Simulation summary

With r2SCAN meta-GGA, we obtain for Mn at the Σ11 (332)[1-10] symmetric tilt grain boundary in bcc Mo (substituting on the most compressed Mo site, one solute atom per 0.93 nm²) (remark: this method missed its lab check) a segregation energy from a substitutional site in bulk Mo (negative if bound) of 0.24 eV.

With RPBE, we obtain for the Mg-decorated Mo(110)–bcc Ta(110) coincidence interface (Γ = 1/0.63 atoms/nm², 9:8 interface supercell, twisted by 19.5°, Ta lattice strained 1.1% and 1.1%) (remark: not checked against measurements; an idealized interface, with no sites tried inside the Ta; an atom of the conductor has entered the other material) a segregation energy from a substitutional site in bulk Mo (negative if bound) (most stable site) of 0.14 eV.

Calculations on Si at the Mo(110)/bilayer graphene coincidence interface (solute on the most open Mo site, 1.12 nm² per solute atom, 16:22 surface-cell match, 6.2° rotation, graphene strain -0.1% and -2.6%) with r²SCAN+rVV10 (remark: not checked against measurements; an idealized interface, with no sites tried inside the graphene) yield a segregation energy from a substitutional site in bulk Mo (negative if bound) of -1.11 eV.

With r2SCAN meta-GGA, we obtain for palladium at the coincidence-lattice interface of molybdenum (110) with the nitrogen-terminated (111) face of TiN (one solute per 0.98 nm² of interface, lattice-matched at 14:13 surface cells with a 0.8° twist, mismatch strain of 0.2% and -2.7% taken up by TiN) (remark: not checked against measurements; an idealized interface, with no sites tried inside the TiN) a segregation energy from a substitutional site in bulk Mo (negative if bound) (most stable site) of -0.81 eV.

Calculations on Ge at the Mo(110)/Si-terminated 3C-SiC(111) coincidence interface (substituting for Mo 3.1 Å from the interface plane, one solute atom per 0.84 nm², matched at 6:5 surface cells, rotated by 19.5°, SiC strained by 2.3% and 0.2%) with r2SCAN meta-GGA (remark: not checked against measurements; an idealized interface, with no sites tried inside the SiC) yield a segregation energy from a substitutional site in bulk Mo (negative if bound) of -0.16 eV.

With r2SCAN meta-GGA, we obtain for Mg at the Mo(110)/TaN(0001) coincidence interface with N-terminated WC-type TaN (one solute per 1.05 nm² of interface, lattice-matched at 15:14 surface cells with a 0.4° twist, mismatch strain of 1.4% and -0.7% taken up by TaN) (remark: not checked against measurements; an idealized interface, with no sites tried inside the TaN) a segregation energy from a substitutional site in bulk Mo (negative if bound) (most stable site) of -1.16 eV.

With r2SCAN meta-GGA, we obtain for In at the Mo(110)/α-quartz SiO2(0001) coincidence interface with O-terminated SiO2 (substituting at the Mo site of greatest compression, areal density one solute per 1.19 nm², 17:6 cell matching, rotation angle 4.7°, SiO2 in-plane strains of -0.9% and -4.3%) (remark: not checked against measurements; an idealized interface, with no sites tried inside the SiO2; the partner has distorted) a segregation energy from a substitutional site in bulk Mo (negative if bound) of -0.19 eV.